HSE06+D3 predicts that C2N2 (Pbca) (+2% biaxial strain in the (001) plane) has a distance from N to its farthest first-shell neighbor of 1.153 Å.
DFT-r2SCAN gives Ga2Al2N3P (Cm) (+2% uniaxial strain along [001]) a distance from N to its farthest first-shell neighbor of 2.177 Å and a mean transverse strain ε_trans of -0.424 %.
DFT-HSE06 predicts that monoclinic yttrium gallium aluminum nitride (Y2GaAlN4) (No. 12) (+0.5% uniaxial strain along [010]) has a distance from N to its farthest first-shell neighbor of 2.352 Å and a mean transverse strain ε_trans of -0.180 %.
HSE06+D3 gives C26H8F4N4S2 (P21/c) (at 1 GPa) a distance from N to its farthest first-shell neighbor of 1.156 Å and a ΔV/V0 of -7.242 %.
DFT-HSE06 gives Al8N4AsP3 (Cm) (+2.25% uniaxial strain along [010]) a distance from N to its farthest first-shell neighbor of 2.054 Å and a mean transverse strain ε_trans of -0.390 %.
r2SCAN+D3(BJ) predicts that triclinic CH3N3O2Se (No. 2) (at 6 GPa) has a distance from N to its farthest first-shell neighbor of 1.228 Å and a ΔV/V0 of -17.97 %.
r2SCAN+D3(BJ) predicts that monoclinic C4H4N6S2 (No. 15) (at 2 GPa) has a distance from N to its farthest first-shell neighbor of 1.363 Å and a ΔV/V0 of -9.960 %.
r2SCAN+D3(BJ) predicts that monoclinic C13H10N4S5 (No. 5) has a distance from N to its farthest first-shell neighbor of 1.451 Å.
DFT-r2SCAN predicts that monoclinic InB3NP3 (No. 6) (at 12 GPa) has a distance from N to its farthest first-shell neighbor of 1.559 Å and a ΔV/V0 of -13.30 %.
HSE06+D3 gives CBrN (Pmmn) (-0.8% biaxial strain in the (010) plane) a distance from N to its farthest first-shell neighbor of 1.156 Å and an out-of-plane strain normal to (010) of 0.712 %.
DFT-HSE06 gives monoclinic zinc nitride (ZnN6) (No. 5) (-1% biaxial strain in the (001) plane) a distance from N to its farthest first-shell neighbor of 1.220 Å and an out-of-plane strain normal to (001) of 0.625 %.
HSE06+D3 gives monoclinic C3H3BrN2O3 (No. 11) (-1% biaxial strain in the (001) plane) a distance from N to its farthest first-shell neighbor of 1.378 Å and an out-of-plane strain normal to (001) of 0.450 %.
r2SCAN+D3(BJ) gives triclinic C4H4GaI3N2 (No. 2) (at 2 GPa) a distance from N to its farthest first-shell neighbor of 1.335 Å and a ΔV/V0 of -12.62 %.
HSE06+D3 gives monoclinic C5H5ClIN (No. 11) (-0.75% uniaxial strain along [001]) a distance from N to its farthest first-shell neighbor of 1.047 Å.
DFT-HSE06 predicts that orthorhombic Al3N2As (No. 36) has a distance from N to its farthest first-shell neighbor of 1.951 Å.
rVV10 predicts that triclinic C5H5NTe3 (No. 2) (at 1.5 GPa) has a distance from N to its farthest first-shell neighbor of 1.378 Å and a ΔV/V0 of -8.654 %.